Simulation summary

## gas-phase abstraction Ru(CH2CHCHCH2)(PhEt) + O → Ru(cyclo[C(CH2CH2)CHCHCHCHCH])(CH2CHCHCH2) + OH, PhEt: ethylbenzene
transition-state theory with Eckart tunneling on PW6B95-D3(BJ)//ωB97X-D3(BJ) (ωB97X-V for some structures) results
remark: not checked against measurements; in ωB97M-V at 300 °C it's limited by collisions, so only an upper bound; overstated, as the saddle lies below the reactants; the pair may be trapped as a complex
log₁₀[k_∞(100 °C)/(cm³ molec⁻¹ s⁻¹)]: -9.2
log₁₀[k_∞(200 °C)/(cm³ molec⁻¹ s⁻¹)]: -9.2
log₁₀[k_∞(300 °C)/(cm³ molec⁻¹ s⁻¹)]: -9.2
log₁₀[k_∞(400 °C)/(cm³ molec⁻¹ s⁻¹)]: -9.1

## GaF3 + SiCl3 → GaF2 + SiCl3F (abstraction, gas phase)
transition-state theory with Eckart tunneling on ωB97M-V//ωB97X-D3(BJ) results
remark: overstated, as the saddle lies below the reactants
log₁₀[k_∞(100 °C)/(cm³ molec⁻¹ s⁻¹)]: -11.3
log₁₀[k_∞(200 °C)/(cm³ molec⁻¹ s⁻¹)]: -12.0
log₁₀[k_∞(300 °C)/(cm³ molec⁻¹ s⁻¹)]: -12.4
log₁₀[k_∞(400 °C)/(cm³ molec⁻¹ s⁻¹)]: -12.7

## vapor-phase reaction between the acetylacetonato complex Cu(acac) and H2O yielding CuH(acac)(OH), acac: acetylacetonate
transition-state theory with Eckart tunneling on PBE0-D3(BJ)//ωB97X-D3(BJ) results
remark: the same calculation in ωB97M-V missed its lab check on rates; in ωB97M-V at 300 °C it's limited by the product's own Gibbs energy, so only an upper bound; a species has a lower, rearranged form; may be far slower at low pressure
log₁₀[k_∞(100 °C)/(cm³ molec⁻¹ s⁻¹)]: -27.3
log₁₀[k_∞(200 °C)/(cm³ molec⁻¹ s⁻¹)]: -24.3
log₁₀[k_∞(300 °C)/(cm³ molec⁻¹ s⁻¹)]: -22.4
log₁₀[k_∞(400 °C)/(cm³ molec⁻¹ s⁻¹)]: -21.0

## gas-phase ligand exchange between In(CH3)3 and SiCl(CH3)3 to form In(CH3)2Cl and Si(CH3)4
transition-state theory with Eckart tunneling on r2SCAN-D4//ωB97X-D3(BJ) results
remark: not checked against measurements
log₁₀[k_∞(100 °C)/(cm³ molec⁻¹ s⁻¹)]: -33.3
log₁₀[k_∞(200 °C)/(cm³ molec⁻¹ s⁻¹)]: -29.6
log₁₀[k_∞(300 °C)/(cm³ molec⁻¹ s⁻¹)]: -27.2
log₁₀[k_∞(400 °C)/(cm³ molec⁻¹ s⁻¹)]: -25.5

## gas-phase ligand exchange between Ti(CH3)Cl3 and SiH(CH3)3 to form TiH(CH3)Cl2 and SiCl(CH3)3
transition-state theory with Eckart tunneling on PW6B95-D3(BJ)//ωB97X-D3(BJ) results
remark: not checked against measurements
log₁₀[k_∞(100 °C)/(cm³ molec⁻¹ s⁻¹)]: -28.7
log₁₀[k_∞(200 °C)/(cm³ molec⁻¹ s⁻¹)]: -25.9
log₁₀[k_∞(300 °C)/(cm³ molec⁻¹ s⁻¹)]: -24.0
log₁₀[k_∞(400 °C)/(cm³ molec⁻¹ s⁻¹)]: -22.7

## the gas-phase ligand exchange Ga(C2H5)3 + SiH3N(CH3)2 → Ga(N(CH3)2)(C2H5)2 + SiH3CH2CH3
transition-state theory with Eckart tunneling on PBE0-D3(BJ)//ωB97X-D3(BJ) results
remark: not checked against measurements
log₁₀[k_∞(100 °C)/(cm³ molec⁻¹ s⁻¹)]: -24.2
log₁₀[k_∞(200 °C)/(cm³ molec⁻¹ s⁻¹)]: -22.6
log₁₀[k_∞(300 °C)/(cm³ molec⁻¹ s⁻¹)]: -21.5
log₁₀[k_∞(400 °C)/(cm³ molec⁻¹ s⁻¹)]: -20.7

## gas-phase ligand exchange between TaH3(CH3O)2 and SiH4 to form TaH4(CH3O) and SiH3OCH3
transition-state theory with Eckart tunneling on PW6B95-D3(BJ)//ωB97X-D3(BJ) results
remark: not checked against measurements; in ωB97M-V at 300 °C it's limited by the products' separation, so only an upper bound
log₁₀[k_∞(100 °C)/(cm³ molec⁻¹ s⁻¹)]: -26.0
log₁₀[k_∞(200 °C)/(cm³ molec⁻¹ s⁻¹)]: -22.0
log₁₀[k_∞(300 °C)/(cm³ molec⁻¹ s⁻¹)]: -19.5
log₁₀[k_∞(400 °C)/(cm³ molec⁻¹ s⁻¹)]: -18.1

## gas-phase protolysis MoO2(acac)2 + HCOOH → MoO2(HCOO)(acac) + Hacac, Hacac: acetylacetone (enol), acac: acetylacetonate
transition-state theory with Eckart tunneling on ωB97M-V//ωB97X-D3(BJ) results
remark: this method missed its lab check on rates; overstated, as the saddle lies below the reactants
log₁₀[k_∞(100 °C)/(cm³ molec⁻¹ s⁻¹)]: -14.2
log₁₀[k_∞(200 °C)/(cm³ molec⁻¹ s⁻¹)]: -14.4
log₁₀[k_∞(300 °C)/(cm³ molec⁻¹ s⁻¹)]: -14.5
log₁₀[k_∞(400 °C)/(cm³ molec⁻¹ s⁻¹)]: -14.5

## the gas-phase ligand exchange ReF6 + SiCl4 → ReClF5 + SiCl3F
transition-state theory with Eckart tunneling on PBE0-D3(BJ)//ωB97X-D3(BJ) results
remark: not checked against measurements; strong spin-orbit coupling is left out
log₁₀[k_∞(100 °C)/(cm³ molec⁻¹ s⁻¹)]: -32.7
log₁₀[k_∞(200 °C)/(cm³ molec⁻¹ s⁻¹)]: -28.9
log₁₀[k_∞(300 °C)/(cm³ molec⁻¹ s⁻¹)]: -26.5
log₁₀[k_∞(400 °C)/(cm³ molec⁻¹ s⁻¹)]: -24.7

## the gas-phase abstraction Mo(PhMe)2 + OH → Mo(cyclo[C(CH2)CHCHCHCHCH])(PhMe) + H2O
transition-state theory with Eckart tunneling on ωB97M-V//ωB97X-D3(BJ) results
remark: not checked against measurements; in ωB97M-V at 300 °C it's limited by collisions, so only an upper bound; overstated, as the saddle lies below the reactants
log₁₀[k_∞(100 °C)/(cm³ molec⁻¹ s⁻¹)]: -9.3
log₁₀[k_∞(200 °C)/(cm³ molec⁻¹ s⁻¹)]: -9.2
log₁₀[k_∞(300 °C)/(cm³ molec⁻¹ s⁻¹)]: -9.2
log₁₀[k_∞(400 °C)/(cm³ molec⁻¹ s⁻¹)]: -9.1

## the gas-phase protolysis Mo((CH3)3CN)2Cl2 + HCOOH → Mo((CH3)3CN)2(HCOO)Cl + HCl
transition-state theory with Eckart tunneling on ωB97M-V//ωB97X-D3(BJ) results
remark: this method missed its lab check on rates; a lower saddle may exist
log₁₀[k_∞(100 °C)/(cm³ molec⁻¹ s⁻¹)]: -18.7
log₁₀[k_∞(200 °C)/(cm³ molec⁻¹ s⁻¹)]: -18.0
log₁₀[k_∞(300 °C)/(cm³ molec⁻¹ s⁻¹)]: -17.4
log₁₀[k_∞(400 °C)/(cm³ molec⁻¹ s⁻¹)]: -17.0

## gas-phase ligand exchange between AlF3 and SiCl(CH3)3 to form AlClF2 and SiF(CH3)3
transition-state theory with Eckart tunneling on CCSD(T)//ωB97X-D3(BJ) results
remark: not checked against measurements; overstated, as the saddle lies below the reactants
log₁₀[k_∞(100 °C)/(cm³ molec⁻¹ s⁻¹)]: -13.0
log₁₀[k_∞(200 °C)/(cm³ molec⁻¹ s⁻¹)]: -13.3
log₁₀[k_∞(300 °C)/(cm³ molec⁻¹ s⁻¹)]: -13.5
log₁₀[k_∞(400 °C)/(cm³ molec⁻¹ s⁻¹)]: -13.6

## the gas-phase ligand exchange Cu(dmap)2 + SiH(CH3)3 → CuH(dmap) + Si(CH3)3(OCH(CH2N(CH3)2)(CH3)), dmap: 1-dimethylamino-2-propoxide
transition-state theory with Eckart tunneling on ωB97M-V//ωB97X-D3(BJ) results
remark: not checked against measurements
log₁₀[k_∞(100 °C)/(cm³ molec⁻¹ s⁻¹)]: -22.3
log₁₀[k_∞(200 °C)/(cm³ molec⁻¹ s⁻¹)]: -21.0
log₁₀[k_∞(300 °C)/(cm³ molec⁻¹ s⁻¹)]: -20.1
log₁₀[k_∞(400 °C)/(cm³ molec⁻¹ s⁻¹)]: -19.5

## the gas-phase silylation InF3 + SiH2Cl2 → In(SiHCl2)F2 + HF
transition-state theory with Eckart tunneling on r2SCAN-D4//ωB97X-D3(BJ) results
remark: not checked against measurements
log₁₀[k_∞(100 °C)/(cm³ molec⁻¹ s⁻¹)]: -23.9
log₁₀[k_∞(200 °C)/(cm³ molec⁻¹ s⁻¹)]: -21.8
log₁₀[k_∞(300 °C)/(cm³ molec⁻¹ s⁻¹)]: -20.4
log₁₀[k_∞(400 °C)/(cm³ molec⁻¹ s⁻¹)]: -19.4

## homogeneous gas-phase protolytic reaction between Al(C2H5)2I and HI producing Al(C2H5)I2 and C2H6
transition-state theory with Eckart tunneling on CCSD(T)//ωB97X-D3(BJ) results
remark: the same calculation in ωB97M-V missed its lab check on rates; its basis overbinds saddles with such heavy atoms, so the barrier is probably too low
log₁₀[k_∞(100 °C)/(cm³ molec⁻¹ s⁻¹)]: -14.9
log₁₀[k_∞(200 °C)/(cm³ molec⁻¹ s⁻¹)]: -14.6
log₁₀[k_∞(300 °C)/(cm³ molec⁻¹ s⁻¹)]: -14.4
log₁₀[k_∞(400 °C)/(cm³ molec⁻¹ s⁻¹)]: -14.2

## homogeneous gas reaction in which RhCl(CO) oxidatively adds H2S to afford RhH(SH)Cl(CO)
transition-state theory with Eckart tunneling on ωB97M-V//ωB97X-D3(BJ) results
remark: this method missed its lab check on rates; in ωB97M-V at 300 °C it's limited by collisions, so only an upper bound; needs a change of spin, so may be far slower; another path, which needs no crossing of spins, may set the rate; overstated, as the saddle lies below the reactants; may be far slower at low pressure
log10 of the singlet-channel high-pressure limiting rate coefficient in cm³ molecule⁻¹ s⁻¹ at 100 °C: -9.4
log10 of the singlet-channel high-pressure limiting rate coefficient in cm³ molecule⁻¹ s⁻¹ at 200 °C: -9.3
log10 of the singlet-channel high-pressure limiting rate coefficient in cm³ molecule⁻¹ s⁻¹ at 300 °C: -9.4
log10 of the singlet-channel high-pressure limiting rate coefficient in cm³ molecule⁻¹ s⁻¹ at 400 °C: -9.6

## gas-phase protolysis NiCp2 + CH3CH2OH → Ni(CH3CH2O)Cp + CpH
transition-state theory with Eckart tunneling on r2SCAN-D4//ωB97X-D3(BJ) results
remark: the same calculation in ωB97M-V missed its lab check on rates
log₁₀[k_∞(100 °C)/(cm³ molec⁻¹ s⁻¹)]: -25.5
log₁₀[k_∞(200 °C)/(cm³ molec⁻¹ s⁻¹)]: -23.1
log₁₀[k_∞(300 °C)/(cm³ molec⁻¹ s⁻¹)]: -21.5
log₁₀[k_∞(400 °C)/(cm³ molec⁻¹ s⁻¹)]: -20.4

## protolytic ligand substitution of Ti(CH3)Cl3(g) with CH3CH(CH3)OH(g) that produces Ti(CH3CH(CH3)O)(CH3)Cl2(g) and releases HCl(g)
transition-state theory with Eckart tunneling on ωB97M-V//ωB97X-D3(BJ) results
remark: this method missed its lab check on rates
log₁₀[k_∞(100 °C)/(cm³ molec⁻¹ s⁻¹)]: -17.0
log₁₀[k_∞(200 °C)/(cm³ molec⁻¹ s⁻¹)]: -16.7
log₁₀[k_∞(300 °C)/(cm³ molec⁻¹ s⁻¹)]: -16.5
log₁₀[k_∞(400 °C)/(cm³ molec⁻¹ s⁻¹)]: -16.3

## gas-phase reaction CH3C(O)OH + SiCl(OSiH3)3 → HCl + Si(OSiH3)3(OC(O)(CH3)), second reactant: a molecular model of a chloride; surface modeled: silica
transition-state theory with Eckart tunneling on ωB97M-V//ωB97X-D3(BJ) results
remark: not checked against measurements
log₁₀[k_∞(100 °C)/(cm³ molec⁻¹ s⁻¹)]: -26.0
log₁₀[k_∞(200 °C)/(cm³ molec⁻¹ s⁻¹)]: -23.9
log₁₀[k_∞(300 °C)/(cm³ molec⁻¹ s⁻¹)]: -22.5
log₁₀[k_∞(400 °C)/(cm³ molec⁻¹ s⁻¹)]: -21.5

## homogeneous gas-phase protolytic reaction between HfCl4 and PH3 producing Hf(PH2)Cl3 and HCl
transition-state theory with Eckart tunneling on r2SCAN-D4//ωB97X-D3(BJ) results
remark: the same calculation in ωB97M-V missed its lab check on rates
log₁₀[k_∞(100 °C)/(cm³ molec⁻¹ s⁻¹)]: -31.6
log₁₀[k_∞(200 °C)/(cm³ molec⁻¹ s⁻¹)]: -27.5
log₁₀[k_∞(300 °C)/(cm³ molec⁻¹ s⁻¹)]: -24.8
log₁₀[k_∞(400 °C)/(cm³ molec⁻¹ s⁻¹)]: -22.9

## homogeneous gas reaction SiBr4 + SiF2 → SiBr3SiBrF2 (bond insertion)
transition-state theory with Eckart tunneling on PW6B95-D3(BJ)//ωB97X-D3(BJ) results
remark: the same calculation in ωB97M-V missed its lab check on rates; may be far slower at low pressure
log₁₀[k_∞(100 °C)/(cm³ molec⁻¹ s⁻¹)]: -21.6
log₁₀[k_∞(200 °C)/(cm³ molec⁻¹ s⁻¹)]: -20.1
log₁₀[k_∞(300 °C)/(cm³ molec⁻¹ s⁻¹)]: -19.1
log₁₀[k_∞(400 °C)/(cm³ molec⁻¹ s⁻¹)]: -18.3

## the gas-phase protolysis SiClI2CH3 + HI → SiClI3 + CH4
transition-state theory with Eckart tunneling on r2SCAN-D4//ωB97X-D3(BJ) results
remark: the same calculation in ωB97M-V missed its lab check on rates
log₁₀[k_∞(100 °C)/(cm³ molec⁻¹ s⁻¹)]: -42.3
log₁₀[k_∞(200 °C)/(cm³ molec⁻¹ s⁻¹)]: -36.3
log₁₀[k_∞(300 °C)/(cm³ molec⁻¹ s⁻¹)]: -32.5
log₁₀[k_∞(400 °C)/(cm³ molec⁻¹ s⁻¹)]: -29.7

## gas-phase abstraction SiH(N(CH3)2)3 + O → SiH(N(CH2)(CH3))(N(CH3)2)2 + OH
transition-state theory with Eckart tunneling on r2SCAN-D4//ωB97X-D3(BJ) results
remark: overstated, as the saddle lies below the reactants
log₁₀[k_∞(100 °C)/(cm³ molec⁻¹ s⁻¹)]: -9.2
log₁₀[k_∞(200 °C)/(cm³ molec⁻¹ s⁻¹)]: -9.2
log₁₀[k_∞(300 °C)/(cm³ molec⁻¹ s⁻¹)]: -9.2
log₁₀[k_∞(400 °C)/(cm³ molec⁻¹ s⁻¹)]: -9.2

## the gas-phase protolysis Al(CH3)2Cl + H2O2 → Al(CH3)(OOH)Cl + CH4
transition-state theory with Eckart tunneling on ωB97M-V//ωB97X-D3(BJ) results
remark: this method missed its lab check on rates
log₁₀[k_∞(100 °C)/(cm³ molec⁻¹ s⁻¹)]: -14.4
log₁₀[k_∞(200 °C)/(cm³ molec⁻¹ s⁻¹)]: -14.3
log₁₀[k_∞(300 °C)/(cm³ molec⁻¹ s⁻¹)]: -14.2
log₁₀[k_∞(400 °C)/(cm³ molec⁻¹ s⁻¹)]: -14.1

## the gas-phase protolysis SiH(N(CH3)2)(OH)2 + H2O → Si(N(CH3)2)(OH)3 + H2
transition-state theory with Eckart tunneling on r2SCAN-D4//ωB97X-D3(BJ) results
remark: the same calculation in ωB97M-V missed its lab check on rates
log₁₀[k_∞(100 °C)/(cm³ molec⁻¹ s⁻¹)]: -29.6
log₁₀[k_∞(200 °C)/(cm³ molec⁻¹ s⁻¹)]: -26.5
log₁₀[k_∞(300 °C)/(cm³ molec⁻¹ s⁻¹)]: -24.4
log₁₀[k_∞(400 °C)/(cm³ molec⁻¹ s⁻¹)]: -22.9

## gas-phase ligand exchange between Ti(CH3)Cl3 and BCl3 to form TiCl4 and BCl2CH3
transition-state theory with Eckart tunneling on CCSD(T)//ωB97X-D3(BJ) results
remark: not checked against measurements; its basis overbinds saddles with such heavy atoms, so the barrier is probably too low
log₁₀[k_∞(100 °C)/(cm³ molec⁻¹ s⁻¹)]: -26.3
log₁₀[k_∞(200 °C)/(cm³ molec⁻¹ s⁻¹)]: -24.1
log₁₀[k_∞(300 °C)/(cm³ molec⁻¹ s⁻¹)]: -22.5
log₁₀[k_∞(400 °C)/(cm³ molec⁻¹ s⁻¹)]: -21.4

## homogeneous gas-phase protolytic reaction between Si(OCH3)2(OH)2 and H2O producing Si(OCH3)(OH)3 and CH3OH
transition-state theory with Eckart tunneling on ωB97M-V//ωB97X-D3(BJ) results
remark: this method missed its lab check on rates
log₁₀[k_∞(100 °C)/(cm³ molec⁻¹ s⁻¹)]: -26.0
log₁₀[k_∞(200 °C)/(cm³ molec⁻¹ s⁻¹)]: -23.6
log₁₀[k_∞(300 °C)/(cm³ molec⁻¹ s⁻¹)]: -22.1
log₁₀[k_∞(400 °C)/(cm³ molec⁻¹ s⁻¹)]: -21.0

## gas-phase abstraction by O from Cu(acetylacetonate)2, giving Cu(CH3C(O)CHC(CH2)O)(acetylacetonate) + OH, acac: acetylacetonate
transition-state theory with Eckart tunneling on r2SCAN-D4//ωB97X-D3(BJ) results
remark: not checked against measurements
log10 k at 100 °C (quartet path, high-pressure limit, k in cm³ molecule⁻¹ s⁻¹): -9.3
log10 k at 200 °C (quartet path, high-pressure limit, k in cm³ molecule⁻¹ s⁻¹): -9.5
log10 k at 300 °C (quartet path, high-pressure limit, k in cm³ molecule⁻¹ s⁻¹): -9.7
log10 k at 400 °C (quartet path, high-pressure limit, k in cm³ molecule⁻¹ s⁻¹): -9.9

## gas-phase addition MoO2(acac)2 + BH3 → MoH(O)(BH2O)(acac)2, acac: acetylacetonate
transition-state theory with Eckart tunneling on r2SCAN-D4//ωB97X-D3(BJ) results
remark: not checked against measurements; overstated, as the saddle lies below the reactants; may be far slower at low pressure
log₁₀[k_∞(100 °C)/(cm³ molec⁻¹ s⁻¹)]: -9.2
log₁₀[k_∞(200 °C)/(cm³ molec⁻¹ s⁻¹)]: -9.5
log₁₀[k_∞(300 °C)/(cm³ molec⁻¹ s⁻¹)]: -10.0
log₁₀[k_∞(400 °C)/(cm³ molec⁻¹ s⁻¹)]: -10.5

## the gas-phase ligand exchange SiBr2(CH3)2 + Al(CH3)3 → SiBr(CH3)3 + Al(CH3)2Br
transition-state theory with Eckart tunneling on r2SCAN-D4//ωB97X-D3(BJ) results
remark: not checked against measurements
log₁₀[k_∞(100 °C)/(cm³ molec⁻¹ s⁻¹)]: -28.0
log₁₀[k_∞(200 °C)/(cm³ molec⁻¹ s⁻¹)]: -25.4
log₁₀[k_∞(300 °C)/(cm³ molec⁻¹ s⁻¹)]: -23.6
log₁₀[k_∞(400 °C)/(cm³ molec⁻¹ s⁻¹)]: -22.4

## homogeneous gas-phase protolytic reaction between W(CH3O)F5 and CH3OH producing W(CH3O)2F4 and HF
transition-state theory with Eckart tunneling on PW6B95-D3(BJ)//ωB97X-D3(BJ) results
remark: the same calculation in ωB97M-V missed its lab check on rates
log₁₀[k_∞(100 °C)/(cm³ molec⁻¹ s⁻¹)]: -23.3
log₁₀[k_∞(200 °C)/(cm³ molec⁻¹ s⁻¹)]: -21.6
log₁₀[k_∞(300 °C)/(cm³ molec⁻¹ s⁻¹)]: -20.5
log₁₀[k_∞(400 °C)/(cm³ molec⁻¹ s⁻¹)]: -19.7

## the gas-phase oxidative addition IrH(PF3)3 + CH3OH → IrH2(CH3O)(PF3)3
transition-state theory with Eckart tunneling on PW6B95-D3(BJ)//ωB97X-D3(BJ) results
remark: the same calculation in ωB97M-V missed its lab check on rates; in ωB97M-V at 300 °C it's limited by the product's own Gibbs energy, so only an upper bound; a species has a lower, rearranged form; needs a change of spin, so may be far slower; may be far slower at low pressure; a path in another spin may be far faster; strong spin-orbit coupling is left out; a species is a high-lying triplet, not what would really form
log10 of the singlet-channel high-pressure limiting rate coefficient in cm³ molecule⁻¹ s⁻¹ at 100 °C: -49.4
log10 of the singlet-channel high-pressure limiting rate coefficient in cm³ molecule⁻¹ s⁻¹ at 200 °C: -41.8
log10 of the singlet-channel high-pressure limiting rate coefficient in cm³ molecule⁻¹ s⁻¹ at 300 °C: -36.8
log10 of the singlet-channel high-pressure limiting rate coefficient in cm³ molecule⁻¹ s⁻¹ at 400 °C: -33.3